Formula; Symmetry; System; Functional; Remark; Result
PtPdF5; C2/c; Ir substituting for Pt, 1 in 4; r2SCAN+rVV10; doubtful: the cells may be in different spin or electronic states, so their differences needn't come from the stated change; density of electronic states g(E) within roughly 0.4 eV on either side of the Fermi level 0.204 states/eV per atom
LaRuSn3; I4mm; Zn substituting for Sn (6-fold site), 1 in 15; DFT (PBEsol); -; density of electronic states g(E) within roughly 0.4 eV on either side of the Fermi level 0.494 states/eV per atom
rhombohedral Ru3CrTa2; R-3m, #166; -; DFT (PBEsol); -; density of electronic states g(E) within roughly 0.4 eV on either side of the Fermi level 1.034 states/eV per atom
monoclinic NiTi2ZrSi4; Pm, #6; vanadium substitutional on Zr, 1 out of 4; HSE06 hybrid DFT; doubtful: the average over energy may be far from the value at the Fermi level itself, and can even change the other way; density of electronic states g(E) within roughly 0.4 eV on either side of the Fermi level 0.386 states/eV per atom
HfZrVSe6; R3; -; DFT (PBEsol); doubtful; density of electronic states g(E) within roughly 0.4 eV on either side of the Fermi level 0.467 states/eV per atom
trigonal Al2W3Ti3C4; P3m1, #156; Mo substitutional on Ti (Mo(Ti)) (site 3 of 3), doped with 16.7% molybdenum; optB88-vdW; -; density of electronic states g(E) within roughly 0.4 eV on either side of the Fermi level 0.494 states/eV per atom
tetragonal In2Cu2PdPtZr2; P-4m2, #115; neutral Zr-on-Pt antisite defect (Zr(Pt)), 32-atom simulation cell; DFT (PBEsol); -; density of electronic states g(E) within roughly 0.4 eV on either side of the Fermi level 0.542 states/eV per atom
YRh2Sn; P63/mmc; neutral Sn vacancy, 32-atom cell; r2SCAN+SOC; -; density of electronic states g(E) within roughly 0.4 eV on either side of the Fermi level 0.709 states/eV per atom
trigonal NiPdK2H6; P-3m1, #164; Al substitutional on Ni (Al(Ni)), 1 out of 6; HSE06 hybrid DFT; -; "density of electronic states g(E) within roughly 0.4 eV on either side of the Fermi level 0.065 states/eV per atom; spin polarization near the Fermi level -51.47 %"
hexagonal Sc6Sb2P; P-62m, #189; -; WC; -; density of electronic states g(E) within roughly 0.4 eV on either side of the Fermi level 1.220 states/eV per atom
tetragonal InAu3Zr4; P4/mmm, #123; neutral interstitial Au (Au(i)), 32-atom simulation cell; r2SCAN meta-GGA; -; density of electronic states g(E) within roughly 0.4 eV on either side of the Fermi level 0.855 states/eV per atom
CoRe2O8; P-3; neutral O vacancy (1-fold site), 33-atom cell; rev-vdW-DF2; -; "density of electronic states g(E) within roughly 0.4 eV on either side of the Fermi level 0.385 states/eV per atom; spin polarization near the Fermi level -77.24 %; M_tot per cell 8.818 Bohr magnetons; highest spin magnetic moment among all atomic sites 2.532 Bohr magnetons"
cubic Al2V3C; P4132, #213; B substitutional on C (B(C)), doped with 12.5% boron; SOGGA11; -; density of electronic states g(E) within roughly 0.4 eV on either side of the Fermi level 0.544 states/eV per atom
orthorhombic ScTeS; Cmcm, #63; neutral O interstitial defect (O(i)), 36-atom simulation cell; optPBE-vdW; -; density of electronic states g(E) within roughly 0.4 eV on either side of the Fermi level 0.232 states/eV per atom
orthorhombic ordered W0.75Mo0.25Ru3; Pmm2, #25; neutral W-site vacancy (V(W)) (site 3 of 3), 32-atom simulation cell; BEEF-vdW; -; density of electronic states g(E) within roughly 0.4 eV on either side of the Fermi level 1.022 states/eV per atom
orthorhombic ZnPd14As; Amm2, #38; neutral Zn-on-Pd antisite defect (Zn(Pd)) (site 2 of 7), 32-atom simulation cell; DFT (PBEsol); -; density of electronic states g(E) within roughly 0.4 eV on either side of the Fermi level 1.078 states/eV per atom
tetragonal IrTa; I41/amd, #141; -; mBEEF; -; density of electronic states g(E) within roughly 0.4 eV on either side of the Fermi level 0.553 states/eV per atom
cubic Rh3La4; I-43d, #220; neutral interstitial La (La(i)), 28-atom simulation cell; DFT (PBEsol); doubtful: the average over energy may be far from the value at the Fermi level itself, and can even change the other way; density of electronic states g(E) within roughly 0.4 eV on either side of the Fermi level 0.747 states/eV per atom
monoclinic Pb2SnSr3Ba3Ge3; C2, #5; -; optB86b-vdW; -; density of electronic states g(E) within roughly 0.4 eV on either side of the Fermi level 0.448 states/eV per atom
cubic IrTi3; Fm-3m, #225; neutral Ir-site vacancy (V(Ir)), 32-atom simulation cell; r2SCAN+rVV10; -; density of electronic states g(E) within roughly 0.4 eV on either side of the Fermi level 1.232 states/eV per atom
tetragonal NiTi3; P4/mmm, #123; -; DFT-LDA; -; density of electronic states g(E) within roughly 0.4 eV on either side of the Fermi level 1.194 states/eV per atom
rhombohedral Sn2In4Ag3Au3Pd3; R3, #146; -; HISS; -; density of electronic states g(E) within roughly 0.4 eV on either side of the Fermi level 0.257 states/eV per atom
tetragonal Ni2Nb3; I4/mmm, #139; neutral Ni-site vacancy (V(Ni)), 25-atom simulation cell; HSE06 hybrid DFT; -; density of electronic states g(E) within roughly 0.4 eV on either side of the Fermi level 0.696 states/eV per atom
tetragonal Au2SrP; I-4m2, #119; -; DFT-LDA; -; density of electronic states g(E) within roughly 0.4 eV on either side of the Fermi level 0.407 states/eV per atom
B2 AlPd; -; Cd substitutional on Al (Cd(Al)), 1 out of 16; mBEEF; -; density of electronic states g(E) within roughly 0.4 eV on either side of the Fermi level 0.312 states/eV per atom
rhombohedral NiCa4; R-3m, #166; Cu substitutional on Ni (Cu(Ni)), 1 out of 7; HSE06 hybrid DFT; -; density of electronic states g(E) within roughly 0.4 eV on either side of the Fermi level 0.607 states/eV per atom
Co2FeGe; Pm-3m; -; DFT (PBEsol); -; "density of electronic states g(E) within roughly 0.4 eV on either side of the Fermi level 0.921 states/eV per atom; highest spin magnetic moment among all atomic sites 2.812 Bohr magnetons"
famatinite Cu3SbS4; -; Sn substitutional on Cu (Sn(Cu)) (site 2 of 2), 1 out of 12; r2SCAN meta-GGA; -; density of electronic states g(E) within roughly 0.4 eV on either side of the Fermi level 0.381 states/eV per atom
trigonal Ti6N2O; P-31m, #162; neutral interstitial Ti (Ti(i)), 27-atom simulation cell; optB86b-vdW; -; density of electronic states g(E) within roughly 0.4 eV on either side of the Fermi level 0.698 states/eV per atom
trigonal Bi2NiTi6; P31m, #157; neutral interstitial Ni (Ni(i)), 27-atom simulation cell; HSE06 hybrid DFT; -; density of electronic states g(E) within roughly 0.4 eV on either side of the Fermi level 0.544 states/eV per atom
TaNbC2; P-1; neutral Ta vacancy (site 2 of 2), 32-atom cell; HSE06 hybrid DFT; -; density of electronic states g(E) within roughly 0.4 eV on either side of the Fermi level 0.257 states/eV per atom
auricupride (Cu3Au); -; Mg substitutional on Cu (Mg(Cu)), 1 out of 24; r2SCAN+rVV10; doubtful; density of electronic states g(E) within roughly 0.4 eV on either side of the Fermi level 0.290 states/eV per atom